Calculated properties

Within r2SCAN, an N vacancy near the interface of SiO2 on GaN(1-100) (3.4 Å into the GaN from interface 2, at a site bonded to 4 Ga) (remark: one site in one model; the same calculation in HSE06 missed its lab check) is found to have a transition level above valence band of GaN (+3/+1) of 0.00 eV and a transition level above valence band of GaN (+1/0) of 2.28 eV.

Within TASK, a Ga vacancy near the interface of Al2O3 on GaN(0001) (6.1 Å into the GaN from interface 1, the Ga face, (0001), of GaN against Al2O3, at a site bonded to 4 N) (remark: one site in one model; a metastable level in HSE06; a broken-symmetry spin state; the same calculation in HSE06 missed its lab check) is found to have a transition level above valence band of GaN (+1/0) of 0.04 eV.

Within r2SCAN, an H interstitial near the interface of fully strained Al0.25Ga0.75N on GaN(0001) (2.5 Å into the Al0.25Ga0.75N from interface 1, the Ga face, (0001), of GaN against Al0.25Ga0.75N, bonded to 1 N at charge +1, bonded to 3 Ga at charge -1) (remark: one site in one model; one charge is only metastable; the same calculation in HSE06 missed its lab check) is found to have a transition level above valence band of GaN (+1/0) of 2.85 eV.

an N vacancy near the interface of Si3N4 on the polar faces of GaN (5.1 Å into the amorphous Si3N4 from interface 1, the Ga face, (0001), of GaN against Si3N4, at a site bonded to 3 Si) was studied in r2SCAN (remark: one site in one model; one charge is only metastable; includes a wider rearrangement of the stack; the same calculation in HSE06 missed its lab check), where its transition level above valence band of GaN (0/-1) equals 2.39 eV.